## Mg4FeRh5 [P4/mmm, No. 123], (101) surface, slab thickness = 9.0 Å
DFT-PBEsol results
E_vac − E_F: 3.85 eV

## Ga3Al2P2As3 [Cm, No. 8]
DFT (r2SCAN) results
computed max. energy gap near E_F: 1.776 eV
computed HOMO-LUMO energy gap ΔE_HL: 1.776 eV

## Zr2AuAg [P4mm, No. 99], neutral carbon interstitial defect (C_i), 32-atom supercell
DFT (r2SCAN) results
maximum host-atom displacement: 0.465 angstrom

## InGaS2Se [Cmc21, No. 36]
rVV10 results
lowest Γ-point phonon frequency excluding acoustic modes (imaginary reported as negative): 36.41 1/cm

## Ca2PtGe2 [C2/m, No. 12], neutral calcium vacancy defect (Vac_Ca) (8-fold site), 30-atom cell, μ_i = μ_i(pure element)
MACE-MPA-0 (machine-learned potential) results
E_form: 2.57 eV

## Ga2Al4As5Sb [Cm, No. 8], silicon substituting for arsenic (Si_As) (site 2 of 5), 1-in-15 replacement
hybrid DFT (HSE06) results
remark: doubtful: it includes the strain energy of another functional's geometry
substitutional energy: 2.26 eV

## Rb2NaLiTe2 [P-4m2, No. 115], iodine substituting for tellurium (I_Te), 1-in-8 replacement
hybrid DFT (HSE06) results
computed max. energy gap near E_F: 2.567 eV
computed HOMO-LUMO energy gap ΔE_HL: 0.000 eV

## BaCa2RuFe2O9 [P3m1, No. 156]
r²SCAN+rVV10 results
magnetic moment: 0.74 μB per atom

## TaNb2VN4 [P3m1, No. 156], neutral vanadium vacancy defect (Va_V), 32-atom supercell
DFT (r2SCAN) results
mean outward displacement of first-shell atoms from the defect site: 0.113 angstrom
maximum host-atom displacement: 0.139 angstrom

## MgGeSn2O6 [R3, No. 146], lead substituting for tin (Pb_Sn) (site 2 of 2), 1-in-8 replacement
TASK results
remark: doubtful
computed max. energy gap near E_F: 1.627 eV

## Ru2CuZn9 [P4/mmm, No. 123], neutral zinc on the copper site (Zn_Cu), 48-atom supercell
DFT (r2SCAN) results
DOS near E_F (about ±0.4 eV): 0.385 states/eV per atom

## Pb4Cd2Se5Te [P-3m1, No. 164]
DFT-PBEsol results
modulus of rigidity (Hill average): 26.21 GPa
polycrystalline Young's modulus (Hill): 68.17 GPa
c11: 88.94 GPa
c12: 37.98 GPa
c13: 44.02 GPa

## Mg3TiRh4 [R-3m], (11-20) surface, 8.7 Å film
DFT-PBEsol results
E_vac − E_F: 4.31 eV

## TiAl2 [Pmmn, No. 59], (100) surface, slab thickness = 4.6 Å
DFT (r2SCAN) results
computed VBM–CBM gap: 0.00 eV

## pyrochlore In2Si2O7, rhenium substituting for indium (Re_In), 1-in-8 replacement
DFT (r2SCAN) results
substitutional energy: 3.56 eV

## Mg2Rh5NiB2 [P4/mbm, No. 127], neutral nickel vacancy defect (Vac_Ni), 40-atom supercell
DFT-PBEsol results
DOS near E_F (about ±0.4 eV): 0.689 states/eV per atom
spin polarisation near the Fermi level: -14.47 %
largest atomic spin magnetic moment: 0.786 μB

## Sc3Ge2 [R-3, No. 148]
r²SCAN+rVV10 results
DOS near E_F (about ±0.4 eV): 0.640 states/eV per atom

## FeCo3Pd2 [P-3m1], (11-20) surface, 7.8 Å film
hybrid DFT (HSE06) results
DOS near E_F (about ±0.2 eV): 0.226 states/eV per atom
spin polarisation near the Fermi level: -17.68 %
largest atomic spin magnetic moment: 3.380 μB

## Ca2Pt2Sn [C2/m, No. 12], indium substituting for tin (In_Sn), 1-in-6 replacement
PET-OMat-S (machine-learned potential) results
substitutional energy: 0.24 eV

## orthorhombic EuI2 [Pbca, No. 61], bromine substituting for iodine (Br_I) (3-fold site), 1-in-16 replacement
hybrid DFT (HSE06) results
computed max. energy gap near E_F: 3.385 eV
computed HOMO-LUMO energy gap ΔE_HL: 3.385 eV
net magnetic moment of the simulation cell (spin only): 56 μB
largest atomic spin magnetic moment: 6.983 μB

## ordered Mg0.5Zn0.5Se [Pm, No. 6]
DFT-PBEsol results
enthalpy of formation: -0.93 eV/atom

## Zr3O [P6322, No. 182], (11-20) surface, slab thickness = 11.2 Å
DFT (r2SCAN) results
surface energy γ: 2.30 J m-2

## chalcopyrite BeGeAs2, tellurium substituting for arsenic (Te_As), 1-in-20 replacement
PET-MAD-S 1.6 (machine-learned potential) results
substitutional energy: 0.60 eV

## MnPd3Ga2 [P4/mmm, No. 123], (110) surface, slab thickness = 8.9 Å
DFT (r2SCAN) results
DOS near E_F (about ±0.2 eV): 0.475 states/eV per atom
spin polarisation near the Fermi level: -2.42 %
largest atomic spin magnetic moment: 4.396 μB